Simulation summary

At the r2SCAN+D3(BJ) level, TeS₂ (tellurium disulfide) (R3̄m, No. 166) (+1.2% uniaxial strain along [11-20]) shows an energy relative to the unstrained cell of 0.948 meV/atom and a uniaxial stress, positive in tension of 1.055 GPa.
According to PBEsol, D022 Ga₃Nb (+1.6% uniaxial strain along [001]) has an energy relative to the unstrained cell of 3.087 meV/atom and a uniaxial stress, positive in tension of 3.944 GPa.
According to OFR2, wurtzite cadmium sulphide (P6₃mc, No. 186) (-2.25% uniaxial strain along [1-100], other dimensions held) has an energy relative to the unstrained cell of 4.368 meV/atom and a uniaxial stress, positive in tension of -1.925 GPa.
According to PET-OMAD-S (machine-learned potential), Li2O (Fm-3m) (+0.8% uniaxial strain along [110]) has an energy relative to the unstrained cell of 0.228 meV/atom and a uniaxial stress, positive in tension of 1.153 GPa.
According to MACE-MPA-0 (machine-learned potential), NbW4Mo (C2/m) (+3% uniaxial strain along [010]) has an energy relative to the unstrained cell of 13.63 meV/atom and a uniaxial stress, positive in tension of 8.834 GPa.
At the rVV10 level, P₂Se (P2₁/m, No. 11) (+1.5% biaxial strain in the (001) plane, other dimensions held) shows an energy relative to the unstrained cell of 3.184 meV/atom and a mean in-plane stress, positive in tension of 1.453 GPa.
According to r2SCAN, Cd₄HgSTe₄ (R3m, No. 160) (+1.6% biaxial strain in the (0001) plane, other dimensions held) has an energy relative to the unstrained cell of 5.065 meV/atom and a mean in-plane stress, positive in tension of 1.467 GPa.
At the PET-MAD-S 1.6 (machine-learned potential) level, Ra₂AuInO₄ (radium gold indium oxide) (P4/mmm, No. 123) (-0.75% biaxial strain in the (110) plane) shows an energy relative to the unstrained cell of 1.137 meV/atom and a mean in-plane stress, positive in tension of -1.252 GPa.
At the MS0 level, Ba₂ZrPbO₆ (barium zirconium lead oxide) (Fm3̄m, No. 225) (-0.5% uniaxial strain along [111]) shows an energy relative to the unstrained cell of 0.299 meV/atom and a uniaxial stress, positive in tension of -0.945 GPa.
At the r2SCAN level, MgCd3SSe3 (R3m) (-1% biaxial strain in the (0001) plane) shows an energy relative to the unstrained cell of 1.530 meV/atom and a mean in-plane stress, positive in tension of -0.906 GPa.
According to rMS-RPBEl, wurtzite gallium phosphide (P6₃mc, No. 186) (-1.5% biaxial strain in the (11-20) plane) (remark: doubtful: the cell may not be fully relaxed) has an energy relative to the unstrained cell of 5.357 meV/atom and a mean in-plane stress, positive in tension of -2.235 GPa.
At the LDA level, Tl2H2I3Br (Fmm2) (-1% biaxial strain in the (001) plane) shows an energy relative to the unstrained cell of 0.800 meV/atom and a mean in-plane stress, positive in tension of -0.394 GPa.
According to AM05, LiO (P42/mnm) (+1.6% uniaxial strain along [100], other dimensions held) has an energy relative to the unstrained cell of 0.314 meV/atom and a uniaxial stress, positive in tension of 0.633 GPa.
At the PET-OMat-S (machine-learned potential) level, α′-gallium(III) sulfide (Cc, No. 9) (-1% uniaxial strain along [010]) shows an energy relative to the unstrained cell of 0.321 meV/atom and a uniaxial stress, positive in tension of -0.483 GPa.
At the SOGGA11 level, Ti4Ni4In2BiSb (I-4) (-1% biaxial strain in the (001) plane) shows an energy relative to the unstrained cell of 2.909 meV/atom and a mean in-plane stress, positive in tension of -2.137 GPa.
At the GFN1-xTB (tight binding) level, fluorite-type cobalt disilicide (+2% biaxial strain in the (110) plane) shows an energy relative to the unstrained cell of 6.103 meV/atom and a mean in-plane stress, positive in tension of 3.230 GPa.
At the r2SCAN+rVV10 level, β-gallium(III) selenide (+0.8% biaxial strain in the (001) plane) shows an energy relative to the unstrained cell of 0.858 meV/atom and a mean in-plane stress, positive in tension of 0.684 GPa.
According to MS2, CuAu-I ordered GaInAs₂ (P4̄m2, No. 115) (+3% uniaxial strain along [001], other dimensions held) has an energy relative to the unstrained cell of 7.905 meV/atom and a uniaxial stress, positive in tension of 3.090 GPa.
According to PBEsol, Ag₂MgSiSe₄ (I4̄2m, No. 121) (+3% uniaxial strain along [001]) has an energy relative to the unstrained cell of 2.052 meV/atom and a uniaxial stress, positive in tension of 0.928 GPa.
According to PBEsol, Ba₂N₂F (C2/c, No. 15) (-2% biaxial strain in the (001) plane) (remark: doubtful) has an energy relative to the unstrained cell of 4.026 meV/atom.
At the PET-OMat-S+D3(BJ) (machine-learned potential) level, Cd2Zn3SSe4 (R3m) (-4.5% biaxial strain in the (11-20) plane, other dimensions held) shows an energy relative to the unstrained cell of 45.48 meV/atom and a mean in-plane stress, positive in tension of -7.178 GPa.
At the PET-OMat-S (machine-learned potential) level, zincblende mercury selenide (F4̄3m, No. 216) (-1% biaxial strain in the (110) plane) shows an energy relative to the unstrained cell of 1.287 meV/atom and a mean in-plane stress, positive in tension of -0.691 GPa.
At the PET-MAD-S 1.6+D3(BJ) (machine-learned potential) level, epsilon-indium monoselenide (-3% uniaxial strain along [0001], other dimensions held) shows an energy relative to the unstrained cell of 3.778 meV/atom and a uniaxial stress, positive in tension of -1.453 GPa.
At the r2SCAN level, K₂CaCdSb₂ (potassium calcium cadmium antimonide) (P4̄m2, No. 115) (+1.2% uniaxial strain along [100]) shows an energy relative to the unstrained cell of 0.664 meV/atom and a uniaxial stress, positive in tension of 0.507 GPa.